With RPBE//r2SCAN+rVV10, we obtain for the ligand transfer Cl* + HCOOH → HCOO* + HCl, which hands HCOO to a top Ga atom (originally bonded to 3 N and 2 Cl) on GaN(0001) with Cl:Ga(top) = 3:4 (surface unit cell of 1.05 nm²) (remark: not checked against measurements; other bonds change too; the polar slab has an unscreened field) an energy of the adsorbed products relative to the separated reactants, before desorption of 1.55 eV. Calculations on a Ga atom (bonded to 5 O; 3.74 Å from the defect) at an O vacancy (charge 0; the missing O was bonded to 1 In, 1 Ga and 1 Zn; nearest metals Ga at 1.5 Å, In at 1.6 Å, Zn at 2.2 Å, Ga at 3.3 Å and Ga at 3.6 Å) in amorphous phase of In-Ga-Zn-O with 1:4:1 cation stoichiometry with r2SCAN meta-GGA (remark: not checked against measurements; a learned potential made the glass; with the core hole its sign may differ) yield a Ga 1s XPS binding energy shift (initial-state approximation) referenced to the mean of all Ga sites in the defect-free film of -0.10 eV and a ΔEB(Ga 1s, initial state) with respect to the same site in the defect-free cell of 0.15 eV. With B3LYP-D4/C-PCM, we obtain for Si–Ge bond cleavage in SiH2F-GeH3 (a cluster model of SiGe) by F⁻ in aqueous solution (1 M etchant, 3 more waters treated explicitly, associative channel) (remark: this method missed its lab check; ωB97M-V's barriers for Ge and SiGe are far above those from measured etch rates) a free energy rise between the two structures that determine the ωB97M-V barrier (25 °C) of 46.7 kJ mol⁻¹. With PW6B95-D3(BJ)//ωB97X-D3(BJ), we obtain for the protolytic elimination of HCl from Nb(OH)3Cl2 + H2O to form Nb(OH)4Cl in the gas phase (remark: the same calculation in ωB97M-V missed its lab check on transition metals' reaction enthalpies) a ΔrH(298 K) of 14.8 kJ mol⁻¹. Calculations on a pair made of a substitutional Ga impurity at the Zn site and a missing Zn atom in zincite (zinc monoxide) (net spin moment: 2 μB for charge +1, 1 μB for charge 0) with HSE06 + one-dimensional multiphonon theory (remark: the carrier changes its orbital on the way; near or past the s-wave limit, so it only shows fast capture; such values missed their lab check badly, and real capture can be far faster) yield a direct non-radiative multiphonon capture cross-section for holes at 300 K, defect initially in charge state 0 of 2.9e-14 cm², a direct non-radiative multiphonon capture cross-section for holes at 150 K, defect initially in charge state 0 of 4.4e-14 cm², a direct non-radiative multiphonon capture cross-section for holes at 450 K, defect initially in charge state 0 of 2.1e-14 cm², a hole capture coefficient Cp at 300 K by direct multiphonon capture, initial charge state 0 of 2.6e-07 cm³/s and an activation energy of the hole capture cross section near 300 K for charge state 0 of -0.02 eV. With r2SCAN meta-GGA, we obtain for anatase-phase TiO2 (space group I41/amd) with 6.25% of the Ti atoms replaced by W (1.8×10²¹ cm⁻³) (neutral dopants in a periodic supercell, undoped r2SCAN lattice parameters, without SOC) (remark: not checked against measurements; the band is ill-defined at some k-points) a carrier group velocity at the Fermi surface divided by that of the pristine host band, corrected for the array's zone folding of 0.99, an unfolded-band spectral weight at kF of 88 %, a fraction of the band's weight on tungsten at the Fermi surface of 5.3 % and a pre-doping band weight on the replaced atom at EF of 6.0 %. With r2SCAN on HSE06 geometries, we obtain for a pair made of a substitutional Ca impurity at the Al site and a substitutional Sc impurity at the Al site in wurtzite aluminium nitride (charge +1, spin 1, about Cs symmetry, nucleus: N with 4 Al at 1.86 to 1.91 Å, 2.79 Å from the atom with the most spin, mean of 2 alike) (remark: in a test radical the isotropic part was over 25% off the all-electron value) an a_iso(¹⁴N) of 2.71 MHz and a dipolar hyperfine coupling T of ¹⁴N (A∥ = A_iso + 2T) of 1.95 MHz. Calculations on the reaction Mo((CH3)3CN)2(N(CH3)2)2* → Mo((CH3)3CN)2(N(CH3)2)* + N(CH3)2* on Mo(110) precovered with 11.4 Si per nm² (1.75 nm² cell) with RPBE//rev-vdW-DF2 (remark: the surface itself rearranges; the reactant is unbound in this method, so this means little) yield an activation barrier relative to the adsorbed reactant of 0.59 eV. With HSE06 on r2SCAN geometries, we obtain for a Ga atom (bonded to 5 O; 3.44 Å from the defect) at an O vacancy holding one H (charge -1; as H on metal; the missing O was bonded to 3 In and 1 Ga; nearest metals Ga at 1.9 Å, In at 2.4 Å, In at 2.6 Å, In at 2.7 Å and In at 3.1 Å) in amorphous In-Ga-O with In:Ga = 1:1 (remark: such values missed their lab check; a learned potential made the glass; it may ionize in a larger cell; metals trap two of the electrons, and in HSE06 such forms are almost never as stable as charge +1; includes a lasting rearrangement of the glass) a C_Q(⁷¹Ga) of 19.5 MHz. With HISS + one-dimensional multiphonon theory with HSE06 coupling, we obtain for a pair made of a substitutional Hf impurity at the Si site and a substitutional Mg impurity at the Si site in beta-trisilicon tetranitride in P63/m (net spin moment: 0 μB for charge 0, 1 μB for charge -1) (remark: a lower electronic state was found; one vibration describes it poorly; other routes probably dominate; such values missed their lab check badly, and real capture can be far faster) a direct non-radiative multiphonon capture cross-section for holes at 300 K, defect initially in charge state -1 of 3.5e-19 cm². With r2SCAN meta-GGA, we obtain for interstitial F in ZrC in Fm-3m (most stable site, F takes a site of C and pushes that atom out, F next to 6 Zr and 1 C, host C displaced off the lattice sites) a ħω_min of the three F normal modes (frozen host) of 32 meV, a F LVM energy (middle of 3 modes, fixed host) of 33 meV and an energy of the highest of the three local vibrational modes of F in a frozen host lattice of 41 meV. Calculations on an N atom (in C6H14N; bonded to 2 C, and to In of the surface) of the adsorbed product of the step SiH3(NiPr2) → SiH3* + NiPr2* on pristine InAs (110) facet (surface coverage 0.64 nm⁻²) with r2SCAN+rVV10 (remark: the product may have lower forms) yield a N-C bond distance of 1.46 Å, an adsorbate–surface N–In bond length of 2.07 Å and a height along the surface normal, measured from the adsorbate-free slab's topmost heavy atom of 1.8 Å. Calculations on the reaction Si2H6* → SiH3SiH2* + H* on Si-terminated MnP-type RhSi(011) (axes b < a < c) precovered with 4.4 PF3 per nm² (1.58 nm² cell) with rev-vdW-DF2 yield a d(Si–H) at the transition state for the bond being cleaved of 1.80 Å, an imaginary frequency of the transition state (magnitude, rigid slab) of 83 cm-1, a net atomic Bader charges summed over the adsorbate in the transition state of 0.21 e and a ΔE_ZPE‡ for the forward reaction of -0.04 eV. With rev-vdW-DF2, we obtain for solid Mn(C2H12B2N)2 (C2H12B2N has SMILES [BH3-][N+]([BH3-])(C)C) (I-42d molecular crystal with 4 formula units in the primitive unit cell) an average Mn–B bond length of 2.368 Å, a shortest B···H contact between neighbouring molecules of 2.86 Å, a shortest nonbonded H...H distance between molecules of 2.43 Å, a shortest C···H contact between neighbouring molecules of 3.08 Å and a shortest Mn···C contact between neighbouring molecules of 4.40 Å. Calculations on a surface O atom (bonded to Si, and to In of the adsorbate; 0.3 Å below the adsorbate-free surface's top heavy atom) beside the adsorbed product of the step O-InMe2* → O-In(CH2)* + CH4 (earlier: InMe3 binds at O-H and loses Me as CH4) on hydroxylated α-cristobalite SiO2(101) (single silanols, 4.9 OH/nm²) (surface coverage 0.61 nm⁻²) with r2SCAN ΔSCF on r2SCAN+rVV10 geometries (remark: its lab check passed, but had no case like this; the product may have lower forms) yield an O 1s binding energy (referenced to the vacuum level of the adsorbate-free surface, calibrated to one measured line) of 536.56 eV, an O 1s core-level shift with respect to the substrate line of -1.41 eV, an initial-state O 1s chemical shift referenced to the substrate signal of -0.59 eV and a final-state contribution to the O 1s core-level shift relative to the substrate peak of -0.82 eV. With HSE06 ΔSCF on r2SCAN geometries, we obtain for a pair made of a substitutional B impurity at the Ga site and a substitutional Mg impurity at the Ga site in ZB gallium monoarsenide (charge -1, atom: As with 1 B at 2.13 Å, 2 Ga at 2.46 Å and 1 Mg at 2.56 Å, 2.1 Å from the defect) (remark: such values missed their lab check; one k-point can split like atoms by about 0.3 eV) an As 3d BE shift vs. pristine crystal of -0.44 eV. With HSE06 hybrid DFT, we obtain for Ta on Sn's site next to Zn on Sn's site in rutile SnO2 in P42/mnm (charge 0, spin 1/2, about Cs symmetry, nucleus: Sn with 6 O at 2.03 to 2.09 Å, 4.82 Å from the atom with the most spin, mean of 2 alike) (remark: the isotropic part lacks core polarization) a smallest-magnitude ¹¹⁹Sn A-tensor principal component of 11.3 MHz, an A(¹¹⁹Sn) principal value (middle in magnitude) of 13.8 MHz and a largest-magnitude principal value of the ¹¹⁹Sn hyperfine tensor of 13.9 MHz. Calculations on a surface Si atom (bonded to H and 2 Si; level with the adsorbate-free surface's top heavy atom) beside adsorbed atomic F on hydrogen-passivated Si(100)-2×1 surface with a single H on every dimer atom (surface coverage 0.85 nm⁻²) with r2SCAN ΔSCF on r2SCAN+rVV10 geometries (remark: its lab check passed, but had no case like this; a bond of the surface opens) yield a Si 2p3/2 binding energy (referenced to the vacuum level of the adsorbate-free surface, calibrated to one measured line) of 104.06 eV, a Si 2p3/2 core-level shift with respect to the substrate line of 0.21 eV, an initial-state Si 2p3/2 chemical shift referenced to the substrate signal of 0.10 eV and a final-state contribution to the Si 2p3/2 core-level shift relative to the substrate peak of 0.11 eV. Calculations on an N atom (in C6H18N3Ti; bonded to 2 C and Ti, and to Co of the surface) of the adsorbed product of the step Ti(NMe2)4 → Ti(NMe2)3* + NMe2* on bare Co(0001) (coverage 1.19 per nm²) with r2SCAN ΔSCF on r2SCAN+rVV10 geometries (remark: not checked against measurements; the product may have lower forms) yield a N 1s binding energy shift with respect to N bound to 2 C and one Ti in gas-phase TDMAT (work function of the adsorbate-free surface added) of 0.45 eV, an initial-state part of the N 1s shift (relative to N bonded to 2 C and Ti in gaseous Ti(NMe2)4, after adding the adsorbate-free surface's work function) of 2.58 eV and a final-state (screening) part of the N 1s shift (relative to N bonded to 2 C and Ti in gaseous Ti(NMe2)4, after adding the adsorbate-free surface's work function) of -2.13 eV. Calculations on Ga on In's site next to Si on In's site in bixbyite In2O3 in Ia-3 (charge +1, C1 symmetry, further mode above the host's phonon bands: the 2nd highest of 2, largest on an O with 1 Ga, 2 In and 1 O as neighbours) with r2SCAN meta-GGA yield a harmonic frequency ω of 660 cm-1. Calculations on a pair made of a substitutional Si impurity at the Al site and a substitutional Si impurity at the Al site in sapphire (aluminum(III) oxide) (charge +1, spin 1/2, about C1 symmetry, nucleus: O with 1 Si at 1.73 Å and 3 Al at 1.89 to 2.10 Å, 1.73 Å from the atom with the most spin) with PBEsol on HSE06 geometries (remark: this charge is never the stable one; the sign means little, as η is near 1) yield a ¹⁷O quadrupolar coupling constant CQ of 2.78 MHz. Calculations on an N atom (bonded to 6 Ti at 2.09 to 2.17 Å; 2.9 Å from the defect's centre; 2.1 Å into the electrode from the electrode's outer plane against the amorphous HfO2) at O on N's site (in the electrode's outer plane against the amorphous HfO2) in a stack of a-HfO2/a-SiO2 capacitor with TiN(001) top and bottom electrodes and an extra 1.7 O atoms per nm² with LAK ΔSCF on r2SCAN geometries (remark: atoms' shifts narrowly missed their lab check; one small model of the interface; the stack has a lower, rebuilt form) yield a Fermi-level-referenced N 1s binding energy (calibrated with one measured line) of 397.25 eV and a N 1s core-electron binding energy (CEBE) minus its mean inside the electrode without the defect of 0.13 eV. With PBEsol on HSE06 geometries, we obtain for interstitial Rh in 4H-SiC in P63mc (4H polytype, charge 0, spin 1/2, about C1 symmetry, nucleus: Si with 4 C at 1.78 to 1.89 Å, 5.3 Å from the atom with the most spin) a Voronoi spin population of the atom of 0.011 electrons. With r2SCAN on r2SCAN+rVV10 geometries, we obtain for a C atom (bonded to 3 H and N, and to W of the surface) of intact adsorbed Ta(NMe2)5 on adsorbate-free W(110) (surface coverage 0.88 nm⁻²) (remark: partly dissociated, with a bond stretched by over 18%; at best metastable, as a reacted form is lower) a net Bader charge of the carbon atom in the ground state of 0.23 e, a Bader charge of C with the core hole (hole charge included) of -0.84 e and a Bader electrons gained by the adsorbate upon core-hole creation (overestimates the charge transfer) of 0.64.